DFT results

NiZn on ZnTe(110) was studied in r²SCAN, where its interfacial energy σ equals 1.11 J m⁻². P4/mmm FePd(100)/P-4m2 InGaSb2(100) [zincblende (110)] was studied in r²SCAN+rVV10, where its shortest interatomic distance across the interface equals 2.52 Å and its dipole-induced potential shift at the interface equals -0.03 eV. Within r²SCAN, a CuS2/diamond(110) Schottky contact is found to have an interfacial energy σ of 4.04 J m⁻². Within r²SCAN+rVV10, P63/mmc Ti2InN(0001)/P-421m BaTe3(100) is found to have a shortest interatomic distance across the interface of 2.60 Å and a dipole-induced potential shift at the interface of -0.56 eV. Within r²SCAN+rVV10, Cmcm TaB(010) on P4/mbm KAlF4(001) (remark: this method failed a lab check: work of separation) is found to have a separation work of 0.19 J m⁻². Within r²SCAN+rVV10 with HSE06 band edges, the Pnma Sb2S3(100)/P-4m2 AlInP2(100) [zincblende (110)] interface is found to have a valence band discontinuity ΔE_v (positive if higher in Sb2S3) of 0.06 eV and a conduction band discontinuity ΔE_c (positive if higher in Sb2S3) of -0.34 eV. Within r²SCAN+rVV10, Ir(111) on VC(110) (rock salt structure) is found to have a film–substrate separation of 1.73 Å. a TiCr2/AlGaAs2(001) Schottky contact was studied in r²SCAN with HSE06 band edges (remark: this method failed its lab check), where its n-type Schottky barrier equals 0.76 eV and its p-type Schottky barrier equals 0.98 eV.